{"compound": "free-standing Hf₀.₅Zr₀.₅O₂ slab (parent phase: polar orthorhombic Pca21, orientation: (101), cation layers: 8)", "system": "both faces modified, each with 2 × (2 F replacing one O) per 37 Å² cell, Hf and Zr occupying alternate planes, polar along c", "method": "r2SCAN+rVV10", "remark": "not checked against measurements; it may have no barrier to the lower form; only metastable", "vacuum level of the positively polarized surface relative to the negatively polarized surface [eV]": -1.03}
{"compound": "free-standing HfO₂ slab (parent phase: polar orthorhombic Pca21, orientation: (011), cation layers: 8)", "system": "c as the polar axis, uptake of 3 HCl per surface in a 37 Å² cell", "method": "r2SCAN+rVV10", "remark": "not checked against measurements; it may have no barrier to the lower form; some molecules are loosely bound and turn easily; sensitive to the arrangement of H; only metastable", "vacuum level of the positively polarized surface relative to the negatively polarized surface [eV]": -0.71}
{"compound": "free-standing ZrO₂ slab (parent phase: polar orthorhombic Pca21, orientation: (101), cation layers: 8)", "system": "c-axis polarization, NH-for-O substitution on both sides of the slab (3 per side, cell area 37 Å²)", "method": "r2SCAN+rVV10", "remark": "not checked against measurements; it may have no barrier to the lower form; sensitive to the arrangement of H; only metastable", "vacuum level of the positively polarized surface relative to the negatively polarized surface [eV]": -1.54}
{"compound": "wurtzite GaN (0001) slab model (space group P63mc, 3 cation layers, no substrate)", "system": "(2×2) surface cell, OH⁻ on the positive face and H⁺ on the negative face, 3 of each added per 35 Å²", "method": "LDA on r2SCAN+rVV10 geometries", "remark": "not checked against measurements; sensitive to the arrangement of H", "vacuum level of the positively polarized surface relative to the negatively polarized surface [eV]": 0.64}